DFT results

r2SCAN on r2SCAN+rVV10 geometries gives a surface In atom (bonded to 3 O, and to N of the adsorbate; 0.7 Å below the adsorbate-free surface's top heavy atom) beside intact adsorbed SiH3(NiPr2) on bare a-InGaZnO₄ (coverage 0.86 × 10¹⁴ cm⁻²) (remark: one small patch, and a learned potential made the glass; partly dissociated, with a bond stretched by over 18%; at best metastable, as a reacted form is lower; a bond of the surface opens) a Q_Bader of In (ground state) of 1.78 e and a Bader atomic charge q(In) in the core-hole final state, hole charge counted of 2.17 e.

r2SCAN gives a P-on-O substitution (PO) in bixbyite diindium trioxide (in the q = +1 charge state) a q_Bader(In) at 3.3 Å from the defect centre (mean of 2 atoms, higher-valued of 2 distinct sets there) of 1.94 e, a q_Bader(O) averaged over 2 atoms 3.4 Å from the defect center of -1.27 e, a q_Bader(O) averaged over 2 atoms 3.5 Å from the defect center of -1.28 e, an atoms-in-molecules (AIM) charge of one indium atom 3.5 Å from the defect's center of 1.93 e, an atoms-in-molecules (AIM) charge of one oxygen atom 3.8 Å from the defect's center of -1.27 e and an atoms-in-molecules (AIM) charge of one indium atom 4.2 Å from the defect's center of 1.91 e.

r2SCAN gives Si on P's site in zinc-blende InP (space group F-43m) (charge -1) a q_Bader(In) averaged over 4 atoms 2.5 Å from the defect center of 0.65 e and a q_Bader(P) averaged over 11 atoms 4.2 Å from the defect center of -0.83 e.

r2SCAN on r2SCAN+rVV10 geometries predicts that an In atom (in C2H6In; bonded to 2 C, and to O of the surface) of reacted InMe3 (split into C2H6In (on O) and CH3 (on Si)) on non-crystalline SiO₂ carrying 4.1 Si-CH₃ terminations per nm² of surface (coverage 0.69 × 10¹⁴ cm⁻²) (remark: one small patch, and a learned potential made the glass; other products may be lower) has a Q_Bader of In (ground state) of 1.35 e, a Bader atomic charge q(In) in the core-hole final state, hole charge counted of 1.75 e and a Bader electrons gained by the adsorbate upon core-hole creation (overestimates the charge transfer) of 0.18.

r2SCAN on r2SCAN+rVV10 geometries predicts that an In atom (bonded to H and 3 Cl) of intact adsorbed InCl3 on silicon (100) surface in the 2×1 reconstruction with one hydrogen atom bonded to each dimer atom (coverage 0.85 × 10¹⁴ cm⁻²) (remark: at best metastable, as a reacted form is lower) has a Q_Bader of In (ground state) of 1.57 e.

r2SCAN predicts that the vacancy-vacancy pair (VAs–VGa) in CuAu-type In₀.₅Ga₀.₅As (q = -2, mostly random alloy modeled by alternating In/Ga (001) layers) (remark: the vacancy's electrons may be shared out unevenly) has a q_Bader(In) averaged over 2 atoms 2.8 Å from the defect center of 0.52 e, a q_Bader(As) averaged over 2 atoms 2.8 Å from the defect center of -0.56 e, an atoms-in-molecules (AIM) charge of one arsenic atom 3.0 Å from the defect's center of -0.57 e, an atoms-in-molecules (AIM) charge of one gallium atom 3.7 Å from the defect's center of 0.60 e, a q_Bader(As) averaged over 2 atoms 4.1 Å from the defect center of -0.67 e and a q_Bader(Ga) averaged over 2 atoms 4.2 Å from the defect center of 0.63 e.